Computed values

When TaF5 precursor or reactant on an unpassivated α-Al2O3(0001) surface (molecularly adsorbed at 0.73 per nm²) is calculated with rev-vdW-DF2//r2SCAN+rVV10 (remark: not checked against measurements; counts from the monomer, though the vapour can be largely dimers), the E_ads (negative for stable adsorption) is -4.03 eV. We ran rev-vdW-DF2 on CH2C(C)NCHC* → CHC(C)NCHC* + H* on Ni(111) and found that its length of the breaking C-H bond in the transition state is 1.78 Å, its magnitude of the TS imaginary frequency with the slab atoms held fixed is 793 cm-1, its net QTAIM charge on the adsorbate in the transition state is -1.13 e and its ΔE_ZPE‡ for the forward reaction is -0.15 eV. When the magnesium–hydrogen complex (Mg_Si–H_i) in low quartz (silica) (charge 0, spin 1/2, about C1 symmetry, nucleus: Si with 4 O at 1.61 to 1.62 Å, 3.81 Å from the atom with the most spin) is calculated with DD-PBE0 on HSE06 geometries, the local spin population from Voronoi analysis is -0.002 electrons. When acetylacetonate transfer from adsorbed Al(CH3CH(CH2)CH3)(acac) to the Al/Rh-terminated RhAl(110) surface leaving adsorbed Al(CH3CH(CH2)CH3) (acac: acetylacetonate) is calculated with RPBE//rev-vdW-DF2 (remark: this method puts whole depositions too far uphill), the reaction energy at infinite separation of the adsorbed species is 0.55 eV. We ran harmonic transition-state theory on r2SCAN+rVV10//rev-vdW-DF2 on the reaction Mo((CH3)3CN)2(N(CH3)2)2* → Mo((CH3)3CN)2(N(CH3)2)* + N(CH3)2* on Mo(110) precovered with 4.6 H per nm² (in-plane cell area 1.75 nm²) (remark: the same calculation in rev-vdW-DF2 missed its lab check on clean surfaces' barriers; may be too fast, as any rise to the separated fragments isn't counted) and found that its log10(kf/s⁻¹) at 200 °C is 5.6, its log10(kf/s⁻¹) at 300 °C is 7.0, its log10(kf/s⁻¹) at 400 °C is 7.9 and its log10 of the reactive sticking coefficient at 300 °C, neglecting site blocking by the layer is 0.0. We ran rev-vdW-DF2 on NH2NH adsorbed on Ir(111) precovered with 13.6 F per nm² (1.03 nm² cell) and found that its d_min(N–Ir), adsorbate N to surface Ir is 1.95 Å, its length of the longest N-H bond within the adsorbed species is 1.07 Å and its N-N bond length of the adsorbed species is 1.26 Å. When a Ga atom (bonded to 4 O; 3.26 Å from the defect) at interstitial H (charge +1; as a hydroxyl; nearest metals Zn at 2.4 Å, In at 2.5 Å, Zn at 2.6 Å, Ga at 3.3 Å and Ga at 3.7 Å) in amorphous InGaZnO4 of low density (4.75 g/cm³) is calculated with HSE06 on r2SCAN geometries (remark: such values missed their lab check; a learned potential made the glass), the nuclear quadrupole coupling constant C_Q of ⁷¹Ga is 22.4 MHz. When butylphosphonic acid adsorbed on bare C54-TiSi2(001) slab (A = 1.57 nm², P = 10 Pa) is calculated with transition-state theory on r2SCAN+rVV10 (remark: not checked against measurements; the slab has a lower form), the log10 θeq of the intact molecule at 250 °C, neglecting reactions is 0.0.